Computed values

Calculations on BaPb$_{4}$S$_{5}$ [Immm] with HSE06 yield a formation energy per atom of -0.89 eV atom⁻¹.
With rVV10, we obtain for HfPoSe$_{4}$ [P2/m] (remark: doubtful) an electron effective mass of 0.32 m_e.
With r2SCAN, we obtain for Ga [R$\bar{3}$m] (-2.25% biaxial (0001) strain at constant perpendicular cell length) an average nearest-neighbor distance of 2.486 Å, a min. Ga–1NN distance of 2.385 Å and a maximum distance from Ga to its first-shell neighbors of 2.643 Å.
With PBEsol, we obtain for Mn$_{3}$W$_{5}$ [I4/mmm] (remark: doubtful) a V/N of 13.8 A^3/atom.